Simulation summary

Calculations on the (100) surface plane of Ta$_{2}$Ru$_{5}$As (space group Pbam) (13.5 Å thick layer) with r2SCAN yield an average distance from each atom to its closest neighbor of 2.570 Å, a geometric slab thickness excluding atomic radii of 12.36 Å and a min. internuclear distance of 2.486 Å.
With r2SCAN, we obtain for Rh substituting for Pt in Pt2In3 (space group P-3m1) (1 in 12) a cell parameter a of 4.562 Å, a c-axis lattice parameter of 5.576 Å, an average bond length at the dopant site (11 nearest neighbors) of 2.879 Å and a volume change per atom of -0.402 %.
With PBEsol, we obtain for carbon incorporated on the nitrogen sublattice (site 1 of 4) in HfZr$_{6}$N$_{7}$ (space group I4/mmm) (doped with 14.3% carbon) a density of states within about 0.4 eV of the Fermi energy of 0.297 states/eV per atom.
Calculations on hafnium incorporated on the vanadium sublattice in A15 V$_{3}$Pt (doped with 4.17% hafnium) with PBEsol yield a density of states within about 0.4 eV of the Fermi energy of 1.198 states/eV per atom.
Calculations on Rb2RuCl5Br (space group I4mm) with WC yield a net magnetic moment μ of 0.22 μB/atom.
With SCAN+rVV10, we obtain for silver tetrabromomercurate(II) (Ag$_{2}$HgBr$_{4}$) (space group I-4) an average volume per atom of 30.0 Å³ per atom.
With PBEsol, we obtain for the (001) surface plane of PtPS (space group P2$_{1}$3) (11.6 Å thick layer) a surface energy of 0.40 J/m^2.
With LDA, we obtain for V$_{2}$Ru$_{3}$ (space group I4/mmm) a density of states within about 0.4 eV of the Fermi energy of 0.931 states/eV per atom.
Calculations on a neutral selenium antisite on the lithium site (site 1 of 2) in Li$_{2}$TlAlSe$_{4}$ (space group I-4) (supercell size: 40 atoms) with HSE06 yield a computed energy gap between occupied and unoccupied states of 0.000 eV.
With HSEsol, we obtain for the (100) surface of HfNi2B2 (space group I4/mmm) (10.2 Å film) (remark: doubtful: it includes the strain energy of another functional's geometry) a surface energy of 3.49 J/m^2.
Calculations on a neutral vanadium antisite on the iron site (site 1 of 3) in V$_{2}$Fe$_{3}$Pt$_{3}$ (space group Pmmm) (supercell size: 32 atoms) with BEEF-vdW (remark: doubtful) yield a density of states within about 0.4 eV of the Fermi energy of 0.875 states/eV per atom, a spin polarisation in the vicinity of the Fermi level of -50.60 %, a net magnetic moment of the simulation cell (spin only) of 14.3 μB and a maximum local spin moment of 2.588 μB.
Calculations on a film with its surfaces parallel to the (100) planes of Pt$_{2}$Pd$_{2}$Sn (t$_{film}$ ≈ 9 Å, surface ∥ parent {100}_tet, Ni replacing the outermost Pd) with HSE06 yield a density of states within about 0.2 eV of the Fermi energy of 0.337 states/eV per atom, a spin polarisation in the vicinity of the Fermi level of -6.74 % and a maximum local spin moment of 1.040 μB.
With MACE-MPA-0 (machine-learned potential), we obtain for a neutral zinc vacancy (site 1 of 2) in ordered Cd$_{0.125}$Hg$_{0.5}$Zn$_{0.375}$Te (space group Cmm2) (supercell size: 32 atoms, reference: pure elements) an energy of formation of 1.20 eV.
With MACE-MPA-0 (machine-learned potential), we obtain for CdZn2O3 (space group Cmc21) an average volume per atom of 13.7 Å³ per atom.
Calculations on arsenic incorporated on the silicon sublattice (site 1 of 2) in Nb$_{2}$IrPdSi$_{2}$ (space group Pmc2$_{1}$) (site fraction 1/8) with MACE-MPA-0 (machine-learned potential) yield a ΔE$_{sub}$ of 0.75 eV.
With PBEsol, we obtain for the (100) surface plane of Ti$_{3}$SnC (space group P4/mbm) (8.9 Å thick layer) a workfunction of 2.92 eV.